Computed values

Crystal, Space group, Theory, Mean electron mass [m_e]
CuGaZrS3, "Cmcm, no. 63", r2SCAN, 0.79
Ge2V2O7, "C2/c, no. 15", r2SCAN+U, 8.50
AgSnBr3, "P2_1/m, no. 11", r2SCAN+rVV10, 0.52
Na2BiInTe4, "P2/m, no. 10", r2SCAN+rVV10, 0.30
BaCu2H4, "Cc, no. 9", r2SCAN, 0.65
Zn3Fe8GaO16, Pm, r2SCAN+U, 2.40
K2Li2SiO4, "P-1, no. 2", r2SCAN, 0.51
Sr2FeO3Cl, P4/nmm, r2SCAN+U, 30.00
Hg3PuO2F6, "Cmmm, no. 65", r2SCAN+rVV10, 11.00
Fe2OF3, Imma, r2SCAN+U, 4.60
K6MgH8, "Fm-3m, no. 225", r2SCAN, 0.70
TlMnF4·H2O, "C2/c, no. 15", r2SCAN+U, 3.70
ordered Sr0.5Ca0.5Se, "P4/nmm, no. 129", r2SCAN+rVV10, 0.40
Rb4InI5, "I4, no. 79", r2SCAN+rVV10, 0.51
AcCuOsO6, "P1, no. 1", r2SCAN, 4.10
Ge2MoO6, "C2/c, no. 15", r2SCAN+U, 4.10
GaBrF, P-1, r2SCAN+rVV10, 0.89
PrBiCu2O2S2, P4mm, r2SCAN, 0.31
Cs2TlPaS4, "P2/m, no. 10", r2SCAN+rVV10, 7.70
Ca4CoO6, "R-3c, no. 167", r2SCAN+U, 7.40
(H5O2)2(SO4), "P-42_1c, no. 114", r2SCAN+rVV10, 0.54
Li2SrCaCl6, "R3, no. 146", r2SCAN+rVV10, 0.48
PdIn10S10, "Pbam, no. 55", r2SCAN+rVV10, 0.16
Na2PdCl4, "P4/ncc, no. 130", r2SCAN, 1.50